DFT results

Q: What does the study of adsorption in HSE06 (starting from r2SCAN's structures) give for the (100) surface plane of GaAlO<sub>3</sub> [P2<sub>1</sub>/m]?
A: The E<sub>ads</sub>(F) from HSE06 is 2.92 eV.

Q: What does DFT-r2SCAN give for Ga<sub>2</sub>AlN<sub>3</sub> [I-4m2]?
A: The formation energy from the elements is -0.95 eV atom⁻¹.

Q: What does DFT-r2SCAN give for Sr<sub>5</sub>CdIr<sub>4</sub>O<sub>18</sub> [C2]?
A: The cell volume per atom is 15.1 A^3/atom.

Q: What does DFT-PBEsol give for the (30-1) surface plane of HfNb<sub>4</sub>C<sub>3</sub>NH [Cm]?
A: The surface energy γ is 1.95 J m-2.